Simulation summary

At the LAK on r2SCAN geometries level, rhombohedral InGaZnO4 (R3m) with Zr substituting for 25% of the Zn (3.1×10²¹ dopants per cm³) (Ga and Zn on separate crystal planes, periodically arranged neutral dopants, cell fixed to the undoped r2SCAN one, spin-orbit interaction omitted) (remark: the same calculation in HSE06 missed its lab check) shows a conduction-electron optical mass m_opt of 0.836 mₑ and an unscreened free-carrier plasma energy of 3.18 eV.

According to r2SCAN meta-GGA, rhombohedral InGaZnO4 (R3m) with Al substituting for 25% of the Zn (3.1×10²¹ dopants per cm³) (Ga and Zn on separate crystal planes, periodically arranged neutral dopants, cell fixed to the undoped r2SCAN one, spin-orbit interaction omitted) (remark: the same calculation in HSE06 missed its lab check) has a conduction-electron optical mass m_opt of 0.662 mₑ and an unscreened free-carrier plasma energy of 2.53 eV.

According to TASK on r2SCAN geometries, SnO2:H (P42/mnm, 2.08% of the O sublattice, [H] = 1.1×10²¹ cm⁻³) (regularly spaced neutral dopants, constrained to the pristine r2SCAN cell, no SO coupling) (remark: the same calculation in HSE06 missed its lab check; the mass is rough, as the band is strongly mixed) has a conduction-electron optical mass m_opt of 0.607 mₑ and an unscreened free-carrier plasma energy of 1.62 eV.

At the r2SCAN meta-GGA level, SiGe (F-43m) with Bi on 6.25% of the Ge sites (1.5×10²¹ cm⁻³) (ordered alloy, periodic array of neutral dopants, at the undoped r2SCAN lattice, no spin-orbit coupling) (remark: the same calculation in HSE06 missed its lab check; the sampled k-points may miss some valleys) shows a conduction-electron optical mass m_opt of 0.387 mₑ and an unscreened free-carrier plasma energy of 2.29 eV.

According to HSE06 on r2SCAN geometries, rhombohedral InGaZnO4 (R3m) with Ta substituting for 25% of the Ga (3.1×10²¹ dopants per cm³) (Ga and Zn on separate crystal planes, periodically arranged neutral dopants, cell fixed to the undoped r2SCAN one, spin-orbit interaction omitted) (remark: this method missed its lab check; the mass is rough, as the band is strongly mixed; dopant states pin the Fermi level, so the carrier count is an estimate) has a conduction-electron optical mass m_opt of 0.817 mₑ and an unscreened free-carrier plasma energy of 2.75 eV.

At the r2SCAN meta-GGA level, In-site-doped InP (F-43m) with 7.3×10²⁰ Sn atoms per cm³ (3.7% of that sublattice) (regular array of uncharged dopant atoms, r2SCAN+rVV10-optimized cell of the undoped host, spin-orbit effects omitted) (remark: the same calculation in HSE06 missed its lab check; the sampled k-points may miss some valleys) shows a conduction-electron optical mass m_opt of 0.279 mₑ and an unscreened free-carrier plasma energy of 1.90 eV.

According to HSE06 on r2SCAN geometries, β-Ga2O3 (C2/m) with H on 2.78% of the O sites (1.6×10²¹ cm⁻³) (periodic array of neutral dopants, site beside 3 Ga (1 of them tetrahedral), at the undoped r2SCAN lattice, site symmetry m, no spin-orbit coupling) (remark: this method missed its lab check; another form is close in energy, and other methods may prefer it) has a conduction-electron optical mass m_opt of 0.583 mₑ and an unscreened free-carrier plasma energy of 1.94 eV.

At the TASK on r2SCAN geometries level, 4H-SiC (P63mc) with N on 1.56% of the C sites (7.6×10²⁰ cm⁻³) (periodic array of neutral dopants, site beside 4 Si (quasi-cubic), at the undoped r2SCAN lattice, site symmetry 3m, no spin-orbit coupling) (remark: the same calculation in HSE06 missed its lab check; another form is close in energy, and other methods may prefer it) shows a conduction-electron optical mass m_opt of 0.404 mₑ and an unscreened free-carrier plasma energy of 1.61 eV.

At the r2SCAN meta-GGA level, β-Ga2O3 (space group C2/m) doped with 1.6×10²¹ cm⁻³ I (2.78% substitution on the O sublattice) (periodic array of neutral dopants, site beside 3 Ga (1 of them tetrahedral), at the undoped r2SCAN lattice, no spin-orbit coupling) (remark: the same calculation in HSE06 missed its lab check; forms that distort the whole host were lower) shows a conduction-electron optical mass m_opt of 0.482 mₑ and an unscreened free-carrier plasma energy of 2.13 eV.

At the r2SCAN meta-GGA level, β-Ga2O3 (C2/m) with H on 1.67% of the O sites (9.5×10²⁰ cm⁻³) (periodic array of neutral dopants, site beside 3 Ga (1 of them tetrahedral), at the undoped r2SCAN lattice, site symmetry m, no spin-orbit coupling) (remark: the same calculation in HSE06 missed its lab check; another form is close in energy, and other methods may prefer it) shows a conduction-electron optical mass m_opt of 0.519 mₑ and an unscreened free-carrier plasma energy of 1.59 eV.

According to LAK on r2SCAN+rVV10 geometries, 2H-MoSe2 (space group P63/mmc) with Re replacing 3.12% of the Mo atoms (5.0×10²⁰ cm⁻³) (ordered uncharged dopants in a bulk layered crystal, r2SCAN+rVV10-optimized lattice of the undoped material, spin-orbit effects ignored) (remark: the same calculation in HSE06 missed its lab check; the mass is rough, as the band is strongly mixed; the sampled k-points may miss some valleys) has a conduction-electron optical mass m_opt of 0.681 mₑ and an unscreened free-carrier plasma energy of 1.01 eV.

At the LAK on r2SCAN geometries level, As-site-doped GaAs (F-43m) with 3.4×10²⁰ S atoms per cm³ (1.56% of that sublattice) (regularly spaced neutral dopants, constrained to the pristine r2SCAN cell, no SO coupling) (remark: the same calculation in HSE06 missed its lab check; the sampled k-points may miss some valleys) shows a conduction-electron optical mass m_opt of 0.193 mₑ and an unscreened free-carrier plasma energy of 1.56 eV.

According to r2SCAN meta-GGA, 3C-SiC (space group F-43m) doped with 1.5×10²¹ cm⁻³ Bi occupying 3.12% of the C sites (regularly spaced neutral dopants, constrained to the pristine r2SCAN cell, no SO coupling) (remark: the same calculation in HSE06 missed its lab check; the mass is rough, as the band is strongly mixed) has a conduction-electron optical mass m_opt of 0.361 mₑ and an unscreened free-carrier plasma energy of 2.40 eV.

At the LAK on r2SCAN geometries level, rhombohedral InGaZnO4 (R3m) with Zr substituting for 25% of the In (3.1×10²¹ dopants per cm³) (Ga and Zn on separate crystal planes, periodically arranged neutral dopants, cell fixed to the undoped r2SCAN one, spin-orbit interaction omitted) (remark: the same calculation in HSE06 missed its lab check) shows a conduction-electron optical mass m_opt of 0.747 mₑ and an unscreened free-carrier plasma energy of 2.38 eV.

According to HSE06 on r2SCAN geometries, crystalline germanium (Fd-3m) with 3.4×10²⁰ cm⁻³ of arsenic impurities occupying 0.781% of the lattice sites (periodically repeated neutral dopants, lattice constants fixed at the undoped r2SCAN values, no SOC, L-point conduction band edge) (remark: this method missed its lab check; the sampled k-points may miss some valleys) has a conduction-electron optical mass m_opt of 0.143 mₑ and an unscreened free-carrier plasma energy of 1.81 eV.

At the TASK on r2SCAN geometries level, ZnO (P63mc) with Br on 6.25% of the O sites (2.6×10²¹ cm⁻³) (periodic array of neutral dopants, at the undoped r2SCAN lattice, no spin-orbit coupling) (remark: the same calculation in HSE06 missed its lab check) shows a conduction-electron optical mass m_opt of 0.570 mₑ and an unscreened free-carrier plasma energy of 2.53 eV.

According to LAK on r2SCAN geometries, Ge (Fd-3m) with As on 1.85% of the Ge sites (8.1×10²⁰ cm⁻³) (periodic array of neutral dopants, at the undoped r2SCAN lattice, no spin-orbit coupling, conduction band edge taken at L) (remark: the same calculation in HSE06 missed its lab check; the sampled k-points may miss some valleys) has a conduction-electron optical mass m_opt of 0.193 mₑ and an unscreened free-carrier plasma energy of 2.41 eV.

At the LAK on r2SCAN geometries level, InAs (F-43m) with Sn on 3.12% of the In sites (5.6×10²⁰ cm⁻³) (periodic array of neutral dopants, at the undoped r2SCAN+rVV10 lattice, no spin-orbit coupling) (remark: the same calculation in HSE06 missed its lab check; the sampled k-points may miss some valleys) shows a conduction-electron optical mass m_opt of 0.264 mₑ and an unscreened free-carrier plasma energy of 1.70 eV.

At the r2SCAN meta-GGA level, 3C-SiC (space group F-43m) doped with 1.8×10²¹ cm⁻³ Sb occupying 3.7% of the C sites (regularly spaced neutral dopants, constrained to the pristine r2SCAN cell, no SO coupling) (remark: the same calculation in HSE06 missed its lab check) shows a conduction-electron optical mass m_opt of 0.383 mₑ and an unscreened free-carrier plasma energy of 2.54 eV.

According to r2SCAN meta-GGA, H-doped InGaZnO4 (R3m, 1.56% of O sites, 7.7×10²⁰ cm⁻³) (crystal with Ga and Zn in separate layers, periodic array of neutral dopants, site beside 1 Ga and 3 Zn, at the undoped r2SCAN lattice, no spin-orbit coupling) (remark: the same calculation in HSE06 missed its lab check) has a conduction-electron optical mass m_opt of 0.430 mₑ and an unscreened free-carrier plasma energy of 1.57 eV.

At the TASK on r2SCAN geometries level, the Fd-3m silicon host with tellurium impurities at 3.12% occupancy of the Si site (1.5×10²¹ cm⁻³) (regularly spaced neutral dopants, constrained to the pristine r2SCAN cell, no SO coupling) (remark: the same calculation in HSE06 missed its lab check; the mass is rough, as the band is strongly mixed) shows a conduction-electron optical mass m_opt of 0.373 mₑ and an unscreened free-carrier plasma energy of 3.38 eV.

At the HSE06 on r2SCAN geometries level, the P-4m2 phase of Si3Ge in which tellurium substitutes for 12.5% of the germanium atoms (1.5×10²¹ dopants per cm³) (ordered alloy, neutral dopants in a periodic supercell, undoped r2SCAN lattice parameters, without SOC) (remark: this method missed its lab check; the sampled k-points may miss some valleys) shows a conduction-electron optical mass m_opt of 0.452 mₑ and an unscreened free-carrier plasma energy of 3.03 eV.

According to TASK on r2SCAN geometries, Ge (Fd-3m) with Te on 3.12% of the Ge sites (1.4×10²¹ cm⁻³) (periodic array of neutral dopants, at the undoped r2SCAN lattice, no spin-orbit coupling, conduction band edge taken at L) (remark: the same calculation in HSE06 missed its lab check; the band is ill-defined at some k-points; the mass is rough, as the band is strongly mixed; the sampled k-points may miss some valleys) has a conduction-electron optical mass m_opt of 0.248 mₑ and an unscreened free-carrier plasma energy of 3.90 eV.

At the r2SCAN meta-GGA level, SnO2 (P42/mnm) with W on 3.12% of the Sn sites (8.6×10²⁰ cm⁻³) (periodic array of neutral dopants, at the undoped r2SCAN lattice, no spin-orbit coupling) (remark: the same calculation in HSE06 missed its lab check) shows a conduction-electron optical mass m_opt of 0.391 mₑ and an unscreened free-carrier plasma energy of 1.74 eV.